DFT results

ordered Sc<sub>0.5</sub>Ga<sub>0.5</sub>N (Cm, #8) by DD-r2SCANH -> theoretical electronic band gap 3.38 eV
VMoSi3Ge (Cm), +3% biaxial strain in the (100) plane by r2SCAN+SOC -> theoretical electronic band gap 0.00 eV
EuMg6In2 (P4/mmm) by PBEsol+SOC -> theoretical electronic band gap 0.00 eV
Sc<sub>2</sub>Cu<sub>2</sub>C (R-3m, #166) by r2SCAN+D3(BJ)+SOC -> theoretical electronic band gap 0.00 eV
BaSrCd<sub>2</sub>O<sub>2</sub>S<sub>2</sub> (P3m1, #156) by MVS -> theoretical electronic band gap 2.91 eV
LaIrH<sub>6</sub> (R-3m, #166), (11-20) biaxial strain, ε<sub>∥</sub> = +2.4%, ε<sub>⊥</sub> = 0 by HSE06 hybrid DFT -> theoretical electronic band gap 3.40 eV
Ba<sub>3</sub>Sb<sub>2</sub>O<sub>8</sub> (R-3m, #166) by AK13 -> theoretical electronic band gap 4.22 eV
SiC (P3m1, #156) by HSE06 hybrid DFT -> theoretical electronic band gap 2.63 eV; vs measured: SiC (α (hexagonal), P63mc): band gap 3.0 eV
CuAl<sub>2</sub> (Cmcm, #63), in the RhAl<sub>2</sub> lattice by r2SCAN meta-GGA -> theoretical electronic band gap 0.00 eV; vs measured: unstrained CuAl2 (CuAl2 type, I4/mcm): band gap 0 eV (a metal, no gap)
YPt<sub>6</sub>Sb (P4/mmm, #123) by HISS -> theoretical electronic band gap 0.00 eV
ScS<sub>2</sub> (C2/m, #12) by DD-RSH-CAM -> theoretical electronic band gap 2.61 eV
ScInW<sub>2</sub>O<sub>8</sub> (P-3m1, #164) by r2SCAN meta-GGA -> theoretical electronic band gap 3.45 eV
K<sub>3</sub>YNb<sub>2</sub>O<sub>8</sub> (P-3m1, #164) by HSE06 hybrid DFT -> theoretical electronic band gap 5.95 eV
CaAg<sub>2</sub>GeS<sub>4</sub> (I222, #23) by HSE06 hybrid DFT -> theoretical electronic band gap 1.31 eV
Zn<sub>2</sub>SiO<sub>4</sub> phase II by HSE06 hybrid DFT -> theoretical electronic band gap 4.69 eV; vs measured: Zn2SiO4 (willemite, R-3): band gap 5.4 eV
Pt<sub>3</sub>SiGe<sub>4</sub> (R3m, #160) by vdW-DF-cx -> theoretical electronic band gap 0.00 eV